Computed values

low-cristobalite SiO2(101) (single-silanol coverage: 4.9 nm⁻²), band of the torsion of OH bonded to Si (mixed with the bend of OH bonded to Hf; one mode per cell) at the reacting site after the step O-Hf(C5H5)(NMe2)(OH)* + H2O → O-Hf(C5H5)(OH)2* + HNMe2 (earlier: HfCp(NMe2)3 binds at O-H and loses NMe2 as HNMe2, then H2O replaces the grafted group's NMe2 with OH, releasing HNMe2), 1.6 nm² cell by GGA-PBEsol (remark: not checked against measurements; the product may have lower forms) -> infrared intensity I_⊥ (per cell, field perpendicular to the surface plane) 21 km/mol
Bi_5 cluster on β-Si3N4(10-10) with 4.5 NH2 and 4.5 NH groups per nm², lowest flat-lying form by r2SCAN+rVV10 -> shortest Bi-Bi internuclear distance in the cluster 2.82 Å, shortest distance to a surface H atom 3.03 Å, cluster charge by Bader (QTAIM) partitioning 0.03 e, μ_spin(cluster), Hirshfeld 0.9 μB, adhesion energy of the cluster to the support, without cluster relaxation energy (positive = attractive) 0.81 eV